First-principles data

crystal	system	theory	remark	mean length of the stretching bonds [Å]
low-cristobalite SiO2(101) (NH2 coverage: 4.9 nm⁻²)	band of the free N-H stretch of weakly hydrogen-bonded NH2 bonded to Hf and Si (one mode per cell) at the reacting site after the step N-H* + Hf(NEtMe)4 → N-Hf(NEtMe)3* + HNEtMe, slab model with a cell area of 1.6 nm²	PBEsol	one of several forms of this termination; the product may have lower forms	1.032
otherwise H-terminated Si(110)	band of the Si-H stretch of SiH bonded to three Si (3 modes per cell) at the reacting site after the step SiHCl3(g) → SiHCl2* + Cl* (at two bonded surface atoms (bare Si and bare Si)), slab model with a cell area of 1.3 nm²	rev-vdW-DF2	the product may have lower forms	1.502